Computed values

## CaMo6Te8 (R-3)
r2SCAN+rVV10 results
net spin moment: 0.00 μB per atom

## YCo9Si2 (I41/amd)
r2SCAN results
net spin moment: 1.07 μB per atom

## GaVO4 (Cmcm)
HSE06 results
net spin moment: 0.00 μB per atom

## ordered InSb0.75As0.25 (P-43m)
r2SCAN+rVV10 results
net spin moment: 0.00 μB per atom

## AlF3 (P4/nmm)
r2SCAN results
net spin moment: 0.00 μB per atom

## Na2CdS2 (P3m1)
r2SCAN+rVV10 results
net spin moment: 0.00 μB per atom

## Ca2Cu (Pnma)
optB86b-vdW results
net spin moment: 0.00 μB per atom

## Ca2(CN2)F2 (P-3m1)
HSE06+D3 results
net spin moment: 0.00 μB per atom

## Y2Rh3Al (R-3m)
r2SCAN results
net spin moment: 0.00 μB per atom

## Na2ZrSe3 (C2/m)
r2SCAN results
net spin moment: 0.00 μB per atom

## Cu2BeGeSe4 (I-4)
HSE06 results
net spin moment: 0.00 μB per atom

## ordered Bi2Te2.5S0.5 (Cm)
r2SCAN+D4 results
net spin moment: 0.00 μB per atom

## PbSe2 (Fd-3m)
r2SCAN results
net spin moment: 0.00 μB per atom

## beta-BaZn2As2 (I4/mmm)
r2SCAN+rVV10 results
net spin moment: 0.00 μB per atom

## Ca2ZnGe2O7 (P-421m)
r2SCAN results
net spin moment: 0.00 μB per atom

## CuHg2GaS4 (I-42m)
r2SCAN results
net spin moment: 0.00 μB per atom